At the r2SCAN+rVV10 level, the reaction O-H* + O-As(NMe2)2* → (O)2As(NMe2)* + HNMe2 (later ligand exchange; following O-H* + As(NMe2)3 → O-As(NMe2)2* + HNMe2; the grafted As is bonded to one O of the surface) on a-SiO2 slab with a surface OH concentration of 4.1 per nm² (1.45 nm² cell) (remark: this method missed its lab check on barriers; a lower path may exist; one patch of a glass that a learned potential made; the saddle covers only part of the step) shows an activation barrier of 0.92 eV and a reverse barrier (from the adsorbed products) of 0.64 eV.
At the r2SCAN+rVV10 level, the reaction N-SiBr3* + NH3 → N-SiBr2(NH2)* + HBr (co-reactant's ligand exchange; following N-H* + SiBr4 → N-SiBr3* + HBr; the grafted Si is bonded to one NH of the surface) on NH2/NH-terminated β-Si3N4(0001) (6.0 and 6.0 nm⁻², respectively) (1.50 nm² cell) (remark: this method missed its lab check on barriers) shows an activation barrier (from the adsorbed state) of 0.60 eV, a transition-state energy (relative to the separated reactants) of 0.15 eV, a reverse barrier (from an intermediate) of 0.51 eV and an overall barrier (largest rise from any state to a later one, desorption included) of 0.72 eV.
According to rev-vdW-DF2//r2SCAN+rVV10, the etch step (*Si)2SiBr2 → the surface without it + SiBr2(g) (SiBr2 leaving; once the site has reacted with 1 HBr) on (100) silicon with a 2×1 dimer reconstruction and every dimer atom singly H-terminated (1.18 nm² cell) (remark: r2SCAN+rVV10 missed its lab check on barriers; a lower path may exist; the products lie above the transition state; the saddle covers only part of the step) has an activation barrier of 2.19 eV and an overall barrier (largest rise from any state to a later one, desorption included) of 2.97 eV.
According to RPBE//r2SCAN+rVV10, the reaction GeH4(g) → GeH3* + H* (dissociative adsorption; GeH3 goes to the N atom and H to the In atom) at two bonded surface atoms (bare In and bare N) on clean InN(11-20) surface (1.40 nm² cell) (remark: r2SCAN+rVV10 missed its lab check on barriers) has an activation barrier (from the adsorbed state) of 0.71 eV, a transition-state energy (relative to the separated reactants) of 0.85 eV, a reverse barrier of 1.48 eV and an overall barrier (largest rise from any state to a later one) of 0.85 eV.
According to HSE06-D3(BJ)//r2SCAN+rVV10, the etch step CCl4(g) → CCl3 (on 1 Sr) + Cl (on 2 Sr), where the CCl3 is held only through its Cl, with no bond from its C to the surface (CCl4 breaking its C-Cl bond) on bare tetragonal SrTiO3(001), SrO-ended (1.21 nm² cell) (remark: not checked against measurements; a structure isn't fully relaxed; the path was followed in a higher electronic state) has an activation barrier (from the adsorbed state) of 1.42 eV, a transition-state energy (relative to the separated reactants) of 0.60 eV, a reverse barrier of 0.22 eV and an overall barrier (largest rise from any state to a later one) of 1.42 eV.
At the HSE06-D3(BJ)//r2SCAN+rVV10 level, the ligand transfer F* + Hacac → acac* + HF, which hands acac to a top Hf atom (originally bonded to 6 F) on HfF4(-111) (1.78 nm² cell) (remark: r2SCAN+rVV10 missed its lab check on barriers) shows an activation barrier (from the adsorbed state) of 0.94 eV, a transition-state energy (relative to the separated reactants) of -0.65 eV and a reverse barrier (from the adsorbed products) of 0.60 eV.
At the r2SCAN+rVV10 level, the ligand transfer F* + SiCl4 → Cl* + SiFCl3, which hands Cl to a top Ga atom (originally bonded to 3 N and 3 F) on 3/4-ML F-covered GaN(0001) (ML = one F per top Ga) (1.40 nm² cell) (remark: this method missed its lab check on barriers; a higher saddle may lie on the way; a lower path may exist; other bonds change too; the polar slab has an unscreened field) shows an activation barrier (from the adsorbed state) of 0.14 eV, a transition-state energy (relative to the separated reactants) of -0.84 eV, a reverse barrier (from the adsorbed products) of 0.97 eV and an overall barrier (largest rise from any state to a later one, desorption included) of 0.98 eV.
According to rev-vdW-DF2//r2SCAN+rVV10, the reaction WF6 → WF5* + F* (dissociative adsorption) on bare Ge(100), with buckled dimers (p(2×2)) (1.28 nm² cell) (remark: r2SCAN+rVV10 missed its lab check on barriers; a lower path may exist; the saddle covers only part of the step) has an activation barrier (from the adsorbed state) of 0.18 eV, a transition-state energy (relative to the separated reactants) of -0.18 eV, a reverse barrier (from the adsorbed state) of 0.19 eV and an overall barrier (largest rise from any state to a later one) of 0.18 eV.
According to r2SCAN+rVV10, the reaction N2H4 → NHNH2* + H* (dissociative adsorption) on clean m-HfO2(-111) (1.31 nm² cell) (remark: this method missed its lab check on barriers; a higher saddle may lie on the way) has an activation barrier (from the adsorbed state) of 0.86 eV, a transition-state energy (relative to the separated reactants) of -1.26 eV and a reverse barrier of 0.00 eV.
According to r2SCAN+rVV10, the reaction O-H* + O-Al(iBu)2* → (O)2Al(iBu)* + isobutane (later ligand exchange; following O-H* + Al(iBu)3 → O-Al(iBu)2* + isobutane; the grafted Al is bonded to one O and one OH of the surface) on (0001) surface of α-Al2O3, hydroxylated with 15.3 bridging OH per nm² (1.37 nm² cell) (remark: this method missed its lab check on barriers) has an activation barrier of 0.79 eV and a reverse barrier (from the adsorbed products) of 0.82 eV.
According to r2SCAN+rVV10, the reaction Si2H6(g) → SiH3* + SiH3* (dissociative adsorption; SiH3 goes to the Ge atom and SiH3 to the Sn atom) at neighbouring atoms of two dimers in one row (bare Ge and bare Sn) on otherwise hydrogen-terminated Ge(001) 2x1 surface (2.56 nm² cell) (remark: this method missed its lab check on barriers; a lower path may exist) has an activation barrier (from the adsorbed state) of 0.53 eV, a transition-state energy (relative to the separated reactants) of 0.04 eV, a reverse barrier of 2.04 eV and an overall barrier (largest rise from any state to a later one) of 0.53 eV.
At the ωB97M-V//r2SCAN+rVV10 level, the etch step H(g) → H (on its neighbour C), with the surface's C-C parted (the first reaction of H• near the C-C back bond of (*C)2(*CF)CF) on F-terminated diamond(100)-(2×1) with one F per dimer atom (1.01 nm² cell) (remark: r2SCAN+rVV10 missed its lab check on barriers; a higher saddle may lie on the way; another bond may react more easily; semilocal DFT tends to lower or remove radicals' barriers) shows an activation barrier (from the adsorbed state) of 1.77 eV, a transition-state energy (relative to the separated reactants) of 1.77 eV and a reverse barrier of 1.05 eV.
According to r2SCAN+rVV10, the reaction Ga(CH3)3(g) → Ga(CH3)2* + CH3* (dissociative adsorption; Ga(CH3)2 goes to the N atom and CH3 to the Ga atom) at two bonded surface atoms (bare Ga and bare N) on clean GaAs(110) surface (1.35 nm² cell) (remark: this method missed its lab check on barriers; no saddle was found; the barrier from the intact adsorbed state is unknown) has an activation barrier (from the start of the path) of 0.00 eV.
According to r2SCAN+rVV10, the reaction In-O + H2S → In-SH + H-O of one molecule with one In-O bond in In2O3 in the amorphous state (at one 2.1 Å bond picked as typical, with the attacked In bonded to 5 O, and the leaving O to 4 In at angles of 99°, 106° and 126° to the bond) (remark: barely checked against measurements; a learned potential made the glass; other bonds change too; probably about 0.2 eV too low, to judge by coupled cluster on molecules; the search is unsure in glasses with a metal) has an activation barrier (from the molecule's lowest state beside the bond) of 0.17 eV.
At the RPBE//r2SCAN+rVV10 level, the ligand transfer F* + In(CH3)3 → CH3* + InF(CH3)2, which hands CH3 to a top Al atom (originally bonded to 5 F) on α-AlF3(01-12), five-coordinated site (1.92 nm² cell) (remark: r2SCAN+rVV10 missed its lab check on barriers; a lower path may exist) shows an activation barrier (from the adsorbed state) of 0.83 eV, a transition-state energy (relative to the separated reactants) of 0.27 eV, a reverse barrier (from the adsorbed products) of -0.03 eV and an overall barrier (largest rise from any state to a later one, desorption included) of 2.06 eV.
According to HSE06-D3(BJ)//r2SCAN+rVV10, the reaction TiCl4 → TiCl3* + Cl* (dissociative adsorption) on bare β-Ga2O3(010) (1.37 nm² cell) (remark: r2SCAN+rVV10 missed its lab check on barriers; a higher saddle may lie on the way; a lower path may exist; other bonds change too; the saddle covers only a later part of the step) has an activation barrier (from the start of the path) of 0.01 eV and a transition-state energy (relative to the separated reactants) of -3.57 eV.
According to rev-vdW-DF2 on r2SCAN+rVV10 geometries, the reaction Si-O + H2S → Si-SH + H-O of one molecule with one Si-O bond in borophosphosilicate glass with three B and two P to 14 Si (modelled as Si28B6P4O75) (at one 1.66 Å bond picked for a low transition state, with the attacked Si bonded to 4 O, and the leaving O to 1 P and 1 Si at an angle of 123° to the bond) (remark: barely checked against measurements; the glass is a bond-switching model; other bonds change too; probably about 0.2 eV too low, to judge by coupled cluster on molecules) has an activation barrier (from the molecule's lowest state beside the bond) of 1.07 eV.